Simulation summary

| Crystal | Symmetry | System | Functional | Remark | Result |
|---|---|---|---|---|---|
| Er2Cu11Ga6 | #166 | (10-11) surface plane | RPBE | on (10−11), next to Er and Ga | dissociative adsorption barrier of gas-phase H2 (RPBE) 0.43 eV; RPBE activation energy for H2* dissociation 0.51 eV; RPBE transition-state energy for H2 dissociation 0.43 eV; RPBE energy of H2 fragments coadsorbed on neighboring sites 0.03 eV |
| Ta4W14Si36C | #6 | no spin | r2SCAN | - | density 9.62 g/cm3; cohesive energy per atom 6.04 eV per atom; electronic DOS g(EF) 0.221 per eV per atom |
| TlAlSiO4 | #14 | - | a fit to the RPA's screening (on r2SCAN's bands) | - | screening wave vector 1.30 Å⁻¹ |
| Cu2B2SeS3 | #5 | - | the Wannier-Mott model (on r2SCAN's masses and permittivity) | by the Wannier-Mott model | theoretical binding energy of the exciton associated with the optical gap 0.05 eV |
| Cs3(O2)2 | #43 | - | HSE06 | - | theoretical electronic band gap 0.29 eV |
| Ti2Rh5Ga | #55 | (041) surface plane | r2SCAN | - | workfunction 4.80 eV |
| PbTi2O5 | #59 | - | r2SCAN+U | - | density 5.79 g/cm3; energy relative to competing phases 45 meV/atom |
| AcGaO3 | #221 | - | r2SCAN | - | total magnetic moment per atom 0.00 μB per atom |